Q: What does r2SCAN+rVV10 give for NaAgHgO2 (Cc)?
A: The density is 7.73 g/cm³ and the cohesive energy is 2.86 eV/atom.

Task: estimate the r2SCAN+U result for La4Ni3O12 (R-3) (non-spin-polarized).
Answer: density 7.12 g/cm³

Task: estimate the r2SCAN+rVV10 result for Mn2Br3Cl3 (R3).
Answer: density 3.77 g/cm³ and cohesive energy 3.06 eV/atom

Task: estimate the r2SCAN+U result for Tl2Mn2OF5 (I4mm).
Answer: density 7.29 g/cm³ and energy above competing phases 52 meV/atom

Q: What does r2SCAN+rVV10 give for BaSr2Cl6 (P-3m1)?
A: The density is 3.30 g/cm³, the energy above competing phases is 19 meV/atom and the cohesive energy is 4.50 eV/atom.

Task: estimate the r2SCAN+rVV10 result for Ca4Mn2As2Se3 (P-3m1).
Answer: density 4.17 g/cm³ and cohesive energy 4.41 eV/atom

Q: What does PBE give for BaF2 (Cmcm)?
A: The density is 5.11 g/cm³, the energy above competing phases is 189 meV/atom and the cohesive energy is 5.11 eV/atom.
Experiment gives BaF2 (Fm-3m) a density of 4.88 g/cm³ (single crystal) and a cohesive energy of 5.31 eV per atom (heats of formation).

Q: What does r2SCAN give for Ca4Mg4Fe3H22 (P-43m)?
A: The density is 2.54 g/cm³, the energy above competing phases is -8 meV/atom and the cohesive energy is 2.91 eV/atom.

Task: estimate the r2SCAN+rVV10 result for Cs2SnI2Cl4 (I4/mmm).
Answer: density 4.14 g/cm³, energy above competing phases 19 meV/atom and cohesive energy 3.06 eV/atom

Task: estimate the PBE result for LiPt (Fd-3m).
Answer: density 11.57 g/cm³, energy above competing phases 206 meV/atom, cohesive energy 3.98 eV/atom and states at Fermi level 1.15 per eV per atom

Q: What does PBE give for TaCoB (Pnma)?
A: The density is 12.68 g/cm³, the cohesive energy is 7.09 eV/atom and the states at Fermi level is 0.79 per eV per atom.

Q: What does PBE give for schreibersite (Fe2NiP)?
A: The density is 7.42 g/cm³, the energy above competing phases is 44 meV/atom, the cohesive energy is 4.86 eV/atom and the states at Fermi level is 0.75 per eV per atom.

Task: estimate the r2SCAN+rVV10 result for La3I5 (C2/m).
Answer: density 5.80 g/cm³, energy above competing phases 53 meV/atom, cohesive energy 4.00 eV/atom and states at Fermi level 0.52 per eV per atom

Q: What does r2SCAN+rVV10 give for belloite (Cu(OH)Cl)?
A: The density is 3.85 g/cm³, the energy above competing phases is -8 meV/atom and the cohesive energy is 3.58 eV/atom.
As measured, Cu(OH)Cl (hexagonal) has a density of 3.78 g/cm³.

Q: What does r2SCAN give for SrF2 (P4_2/mnm)?
A: The density is 3.58 g/cm³, the energy above competing phases is 135 meV/atom and the cohesive energy is 5.29 eV/atom.
Experiment gives SrF2 (Fm-3m) a density of 4.24 g/cm³ (theoretical full density) and a cohesive energy of 5.28 eV per atom (heats of formation).

Task: estimate the r2SCAN result for Li3Ni2Si2 (R-3m).
Answer: density 3.92 g/cm³, energy above competing phases -29 meV/atom, cohesive energy 3.77 eV/atom and states at Fermi level 0.31 per eV per atom

Q: What does r2SCAN+U give for Li2NiAlO4 (Imma)?
A: The density is 4.20 g/cm³ and the states at Fermi level is 0.259 per eV per atom.

Q: What does r2SCAN+rVV10 give for As2Te3 (P2_1/c)?
A: The density is 5.73 g/cm³, the energy above competing phases is 23 meV/atom and the cohesive energy is 2.71 eV/atom.
Experiment gives it a density of 6.1 g/cm³. Experiment gives As2Te3 (C2/m) a cohesive energy of 2.64 eV per atom (heats of formation).

Q: What does r2SCAN+U give for Mn2SeO6 (P312)?
A: The density is 5.01 g/cm³ and the energy above competing phases is 74 meV/atom.

Q: What does r2SCAN give for Sc2Rh5AuB2 (P4/mmm)?
A: The density is 9.69 g/cm³, the energy above competing phases is 62 meV/atom, the cohesive energy is 5.80 eV/atom and the states at Fermi level is 0.05 per eV per atom.

Q: What does r2SCAN give for Li2MnOS (I4/mmm)?
A: The density is 3.17 g/cm³, the energy above competing phases is 16 meV/atom and the cohesive energy is 4.09 eV/atom.

Task: estimate the r2SCAN+rVV10 result for BaBiF6 (P1).
Answer: density 6.21 g/cm³, energy above competing phases 57 meV/atom and cohesive energy 4.31 eV/atom

Q: What does r2SCAN give for LuCoC (P4_2/mmc)?
A: The density is 9.55 g/cm³, the energy above competing phases is -36 meV/atom and the states at Fermi level is 0.34 per eV per atom.

Q: What does r2SCAN give for BaMgSiO4 (P6_3)?
A: The density is 4.00 g/cm³, the energy above competing phases is 22 meV/atom and the cohesive energy is 5.99 eV/atom.

Task: estimate the r2SCAN+rVV10 result for Rb2SrPtSe5 (P2_1/m) (non-spin-polarized).
Answer: density 5.48 g/cm³ and cohesive energy 3.69 eV/atom

Task: estimate the PBE result for Li7O2Br3 (Cmmm).
Answer: density 2.92 g/cm³, energy above competing phases 62 meV/atom and cohesive energy 3.45 eV/atom

Q: What does PBE give for Sr2LuRuO6 (P21/c)?
A: The density is 6.66 g/cm³, the energy above competing phases is -22 meV/atom and the cohesive energy is 5.74 eV/atom.

Task: estimate the r2SCAN result for Hf2Re2SiH5 (P4/nmm).
Answer: density 13.29 g/cm³, energy above competing phases 125 meV/atom, cohesive energy 4.70 eV/atom and states at Fermi level 0.32 per eV per atom

Q: What does r2SCAN+rVV10 give for Mg2SnSe4 (I-4)?
A: The density is 4.17 g/cm³, the energy above competing phases is 58 meV/atom and the cohesive energy is 3.53 eV/atom.

Task: estimate the r2SCAN result for Li2Ag5F12 (Pnnn).
Answer: density 5.04 g/cm³, energy above competing phases 46 meV/atom and cohesive energy 3.15 eV/atom

Q: What does r2SCAN give for Na2NiFeO4 (P-1)?
A: The density is 4.58 g/cm³, the energy above competing phases is 40 meV/atom and the cohesive energy is 4.41 eV/atom.

Task: estimate the r2SCAN result for Co3Sb4O6F6 (I-43m).
Answer: density 5.30 g/cm³, energy above competing phases 18 meV/atom and cohesive energy 4.25 eV/atom